According to r2SCAN+U, UIn2CdCl8 [P2/m] has a shortest Cd–Cl distance of 2.41 Å, a shortest U–Cl distance of 2.64 Å and a shortest In–Cl distance of 3.10 Å.
According to DFT (r2SCAN), GaY4PS2 [P2/m] has a cell volume per atom of 22.8 Å³ per atom.
According to DFT (r2SCAN), Nb4SnGeB2 [P-6m2] has a cell volume per atom of 15.7 Å³ per atom.
At the r2SCAN+rVV10 level, monoclinic CsNpSe$_2$F [P2$_1$/m, monoclinic] shows a DOS effective mass m$_d$* of the conduction band of 20 m₀, an effective density of states for electrons at T = 300 K of 2.3e+21 cm⁻³, an energy of the next same-spin conduction band above the lowest conduction band of 0.05 eV, a hole effective mass m$_h$* of 3.3 m₀, a density-of-states mass m$_d$* for holes of 4.0 m₀ and a hole effective density of states (Nv) at 300 K of 2e+20 cm⁻³.
At the DFT (r2SCAN) level, rhombohedral V$_6$Au [R-3, rhombohedral] shows a Drude plasma energy ħΩ_p of 3.02 eV, a Fermi velocity v$_F$ (rms) of 2.41 ×10⁵ m/s, a resistivity–mean free path product (ρλ) of 14.6 ×10⁻¹⁶ Ω m², a lowest plasma frequency ω$_p$ of 2.83 eV, a largest intraband plasma frequency of 3.11 eV and a ρ × λ (best axis) of 14.1 ×10⁻¹⁶ Ω m².
According to DFT (r2SCAN), monoclinic K$_2$NpO$_4$(O$_2$) [C2/m, monoclinic] has a DOS effective mass m$_d$* of the conduction band of 12 m₀, an effective density of states for electrons at T = 300 K of 1e+21 cm⁻³, an energy of the next same-spin conduction band above the lowest conduction band of 0.54 eV, an absolute energy difference between the majority- and minority-spin conduction band edges of 0.60 eV, a hole effective mass m$_h$* of 3.8 m₀ and a density-of-states mass m$_d$* for holes of 4.8 m₀.
According to DFT (r2SCAN), tetragonal SrScAu$_2$ [P4/mmm, tetragonal] has a wavelength at the reflectance minimum of 520 nm and a reflectance at the dip minimum of 35 %.
At the r2SCAN+rVV10 level, cubic Cs$_2$CaGeBr$_6$ [Fm-3m, cubic] shows an occupation n_5p per Cs atom of 6.0, a DOS-weighted average of E − E$_{VBM}$ over occupied Cs 5p states of -7.17 eV, an occupation n_4s per Ge atom of 2.0, a DOS-weighted average of E − E$_{VBM}$ over occupied Ge 4s states of -5.71 eV, an occupation n_4p per Ge atom of 1.6 and an occupation n_4p per Br atom of 5.6.
According to hybrid DFT (HSE06), monoclinic Mn$_2$P$_2$O$_7$ [P2$_1$/c, monoclinic] has a maximum absolute site-projected moment within Mn spheres of 4.26 μ_B.
At the DFT (r2SCAN) level, Mn2TaGa [P4/mmm] shows a μ$_{0M}$ of 0.85 T and a spin polarization ratio at the Fermi level of 42 %.
At the DFT (r2SCAN) level, tetragonal Hf$_2$Zn [I4/mcm, tetragonal] shows a hyperbolic bandwidth of 0.00 eV and an average interband ε₂ between 800 and 2500 nm of 46.
According to r2SCAN+rVV10, Zr3TeI7 [P3m1] has a formation energy from the elements of -1.10 eV per atom.
According to DFT (r2SCAN), monoclinic Ir$_4$Si$_5$ [P2$_1$/m, monoclinic] has a shortest Ir–Si distance of 2.30 Å.
At the r2SCAN+U level, Co2CeBa2O6 [C2/m] shows a spacing between the uppermost valence band and the next one of like spin of 0.19 eV.
According to r2SCAN+U, Rb3Pu2Br8 [C2/m] has an electronic DOS at the Fermi energy of 0.75 per eV per atom.
According to r2SCAN+rVV10, C24H20AlCl4P [I-4] has a shear modulus μ of 5.6 GPa, an E-modulus of 14.6 GPa, a Poisson's ratio (μ) of 0.30, a volumetric mass density of 1.49 g/cc, a bulk modulus of 11.5 GPa and a universal anisotropy factor A$_U$ of 1.7.